Computed values

crystal, symmetry, case, theory, remark, surface energy [J/m2]
Li4UO5, "I4/m, no. 87", "(110) surface, 9.5 Å film", DFT (PBEsol), -, 0.5
MgTi2C, R-3m, "(11-20) surface, 4.6 Å film", r2SCAN meta-GGA, -, 2.2
Zn6Se5Te, "P31m, no. 157", "(10-10) surface, 18.1 Å film", Stillinger-Weber (force field), -, 0.9
Ti2CuH2, I4/mmm, "(100) surface, 4.7 Å film", HSE06 hybrid DFT, doubtful: it includes the strain energy of another functional's geometry, 1.9
Y2ScAlO6, "P2_1/c, no. 14", "(010) surface, 8.3 Å film", HSE06 hybrid DFT, -, 1.4
YCuBC, "P4/nmm, no. 129", "(100) surface, 3.5 Å film", DFT-LDA, doubtful: it includes the strain energy of another functional's geometry, 2.0
HfPdSb, "Pnma, no. 62", "(010) surface, 6.5 Å film", BLYP, doubtful: it includes the strain energy of another functional's geometry, 0.5
Sc3Zr, "P4/mmm, no. 123", "(110) surface, 4.5 Å film", PET-OMat-S (machine-learned potential), -, 1.0
V4Rh, "C2/m, no. 12", "(001) surface, 15.7 Å film", rev-vdW-DF2, doubtful: it includes the strain energy of another functional's geometry, 3.1
ordered In0.5Al0.5As0.5Sb0.5, "Pmn2_1, no. 31", "(110) surface, 3.7 Å film", SCAN+rVV10, doubtful: it includes the strain energy of another functional's geometry, 0.5
Hf2MoRu, "P4/mmm, no. 123", "(110) surface, 9.1 Å film", DFT (PBEsol), -, 2.5
K3CrH6, "Fm-3m, no. 225", "(110) surface, 5.9 Å film", r2SCAN+rVV10, doubtful: it includes the strain energy of another functional's geometry, 0.4
La2GeS5, "Pbam, no. 55", "(100) surface, 11.6 Å film", r2SCAN+rVV10, -, 0.7
BZO, "R-3c, no. 167", "(11-20) surface, 8.9 Å film", rigid-ion Morse (force field), doubtful, 2.1
Hf2Nb3TiC6, "C2/m, no. 12", "(100) surface, 4.8 Å film", BEEF-vdW, doubtful: it includes the strain energy of another functional's geometry, 3.5
Sr2MgAu, "P4/mmm, no. 123", "(110) surface, 13.4 Å film", DFT-LDA, doubtful: it includes the strain energy of another functional's geometry, 0.6